DFT results

According to HSE06 on r2SCAN+rVV10 geometries, polar orthorhombic (Pca21) HfO2 with Ni on 9.38% of the cation sites and compensating vacancies on 4.69% of the O sites (stress-free, one quasi-random Hf29Ni3O61 cell, uniform polarization reversal with oxygen crossing the cation planes, through Pbcm) (remark: not checked against measurements) has a switching barrier of 192.5 meV per formula unit.

According to LDA, Pca2_1 ZrO2:Si with 3.12% Si on the cation sublattice and 3.12% uncompensated O vacancies on the O sublattice (zero stress, one Zr31SiO62 SQS supercell, coherent switching path through the t-phase) (remark: not checked against measurements) has a switching barrier of 33.2 meV per formula unit, an energy of the reversed state relative to the start, with the dopants left in place of 17.9 meV per formula unit and a spontaneous polarization (half the charge switched along c) of 53.2 μC/cm².

According to PBEsol, wurtzite Ga0.75Sc0.25N with Y on 2.08% of the cation sites (stress-free, one quasi-random Ga35Sc12YN48 cell, uniform polarization reversal through the layered hexagonal structure) (remark: not checked against measurements) has a switching barrier of 237.2 meV per formula unit and an energy of the reversed state relative to the start, with the dopants left in place of 3.8 meV per formula unit.

At the HSE06 on r2SCAN+rVV10 geometries level, polar o-Hf0.5Zr0.5O2 with 6.25% of the cations replaced by Zn and 3.12% of the O sites left vacant as compensation (unstressed, a single quasi-random Hf15Zr15Zn2O62 supercell, uniform P reversal in which polar and spacer layers trade places) (remark: not checked against measurements) shows a switching barrier of 49.1 meV per formula unit.

According to r²SCAN, wurtzite GaN with 4.17% Lu on the cation sublattice (stress-free, single Ga46Lu2N48 special quasirandom structure, lowest-barrier path found without constraints for polarization reversal in 48 formula units) (remark: not checked against measurements) has a switching barrier of 108.6 meV per formula unit.

According to HSE06 on r2SCAN+rVV10 geometries, polar o-Hf0.5Zr0.5O2 with 6.25% of the cations replaced by Fe and 1.56% of the O sites left vacant as compensation (fully relaxed, one Hf15Zr15Fe2O63 SQS, uniform shift-across (SA) switching path through Pbcm, O passing through the cation planes) (remark: not checked against measurements) has a switching barrier of 163.5 meV per formula unit.

According to r2SCAN+rVV10, polar orthorhombic (Pca21) HfO2 with Si on 6.25% of the cation sites (biaxially strained (+2%) (111) film, single Hf30Si2O64 SQS, coherent polarization reversal by exchange of the polar and nonpolar spacer layers) (remark: not checked against measurements; the polar phase is strongly distorted; another path to the same state is lower) has a switching barrier of 23.4 meV per formula unit.

According to HSE06 on r2SCAN+rVV10 geometries, wurtzite AlN with Lu on 33.3% of the cation sites (stress-free, one quasi-random Al32Lu16N48 cell, lowest unconstrained path found for polarization reversal in 48 formula units) (remark: not checked against measurements) has a switching barrier of 43.4 meV per formula unit.